| crystal | symmetry | theory | remark | result |
|---|---|---|---|---|
| triclinic VLiH₄P₄O₁₄ | P-1 | r2SCAN+U+rVV10 | - | cell volume per atom 10.4 Å3/atom |
| tetragonal SnRh₅Mg₂Si₂ | P4/mbm | r²SCAN | - | shortest Rh–Si bond length 2.34 Å; shortest Rh–Sn bond length 2.71 Å; shortest Mg–Si bond length 2.72 Å |
| trigonal Tl₃IBr₂ | P-3m1 | r2SCAN shifted to the HSE06 gap+SOC | - | theoretical blueshift of the absorption onset from the bandgap 0.06 eV; direct-transition absorption onset at α = 10 × 10⁴ cm⁻¹ 3.14 eV; absorption coefficient at 589 nm from direct transitions 0.00 per μm; ideal solar cell efficiency for a 0.5 μm thick absorber with direct absorption only 14.5 % |
| trigonal PaBe₂Cs₃O₆ | P-3m1 | r²SCAN | - | hole effective mass in the ab plane 2.6 m_e |
| triclinic C₅H₁₁NO₅S | P-1 | r2SCAN+rVV10 | - | B0 16 GPa |
| orthorhombic Cu₃PdSr₄ | Pmm2 | r²SCAN | - | formation energy per atom -0.19 eV per atom |
| orthorhombic IrPtNaO₄ | Imma | r²SCAN | - | electron density-of-states effective mass 0.79 m_e; Nc at 300 K 1.8e+19 cm⁻³; energy of the next conduction band above the lowest one 0.37 eV; hole eff. mass 2.2 m_e; m*_DOS,h 5.0 m_e; NV (300 K) 2.8e+20 cm⁻³ |
| orthorhombic AuY₂Se | Cmcm | r²SCAN | - | Y 4d orbital occupancy per atom 2.1; occupied Y 4d band center relative to the Fermi level -2.86 eV; Au 5d orbital occupancy per atom 9.5; occupied Au 5d band center relative to the Fermi level -5.12 eV; Se 4p orbital occupancy per atom 4.7; occupied Se 4p band center relative to the Fermi level -4.83 eV |
| HfRh4Al3 | R-3m | r²SCAN | - | cell volume per atom 14.3 Å3/atom |
| BaCaRhGa | R3m | r2SCAN+rVV10 | metallic, and in good metals electrons carry most of the heat | bulk modulus divided by modulus of rigidity 3.87; longitudinal wave speed cL 2.85 km s⁻¹; S-wave velocity VS 1.25 km s⁻¹; mean sound velocity vm 1.41 km s⁻¹; characteristic Debye temperature Θ 132 K; theoretical minimum κL 0.29 W m⁻¹ K⁻¹ |
| triclinic CuC₃N₇H₄ | P-1 | r2SCAN+rVV10 | - | me* (5° from [110]) 4.6 m_e; me* (18° from [1−10]) 13 m_e |
| orthorhombic Cu₂Ti | Cmcm | r²SCAN | - | avg. Bader charge (Ti) 1.27 e; avg. Bader charge (Cu) -0.63 e |
| tetragonal Ga₂Au₄TiSc | P4/mmm | r²SCAN | - | perceptual lightness L* 80; CIELAB red-green coordinate a* 0.00; colour coordinate b* 7; chroma in the CIE L*a*b* colour space 7 |
| trigonal VTa₂Te₂Se₄ | P3m1 | r2SCAN+rVV10 | - | spin polarization P of the electric current -3 % |
| tetragonal KClF | I4/mmm | HSE | - | theoretical minimum direct band gap 4.48 eV; theoretical electronic band gap Eg with SOC included 4.38 eV |
| tetragonal AuNa₅Cl₄ | I4/mmm | r2SCAN shifted to the HSE06 gap+SOC | - | n(E ⊥ c) at 589 nm 2.04; c-axis refractive index at 589 nm 1.86 |
| tetragonal Ga₂Pt₂FeMnTi₂ | P-4m2 | r²SCAN | - | theoretical energy gap 0.00 eV |
| triclinic C₃H₇O₂N | P-1 | r2SCAN+rVV10 | - | first-order pressure coefficient of the electronic gap 52.2 meV/GPa; theoretical derivative of the band gap with respect to ln V -0.52 eV; theoretical rate of change of the minimum vertical gap with the natural logarithm of volume -1.32 eV; bulk modulus (K) 9.9 GPa |
| rhombohedral AuNa₂AsI₆ | R3 | r2SCAN+rVV10 | - | shortest Au–I bond length 2.68 Å; shortest As–I bond length 2.77 Å; shortest Na–I bond length 3.13 Å |
| rhombohedral Mn₃VZr₂ | R-3m | r²SCAN | - | elastic modulus c11 206 GPa; elastic modulus c12 39.9 GPa; elastic modulus c13 37.5 GPa; elastic modulus c33 153 GPa; elastic modulus c44 53.7 GPa; elastic modulus c14 3.5 GPa |
| Tb7RuI12 | R-3 | r2SCAN+rVV10 | - | orbital-resolved DOS at EF for Tb 5d (eV⁻¹ per Tb atom) 0.62; orbital-resolved DOS at EF for Ru 4d (eV⁻¹ per Ru atom) 0.026; orbital-resolved DOS at EF for I 5p (eV⁻¹ per I atom) 0.046 |
| hexagonal Rh₆NbZr | P6₃/mmc | r²SCAN | - | λ at the reflectance dip 670 nm; reflectivity at the bottom of the spectral dip 54 % |
| tetragonal Rh₂LaSi₂ | P4/nmm | r²SCAN | - | R at λ = 450 nm 44 %; R at λ = 550 nm 43 %; R at λ = 633 nm 52 %; R at λ = 650 nm 53 % |
| Tm2Ni3B6 | Cmmm | r²SCAN | - | cell volume per atom 10.2 Å3/atom |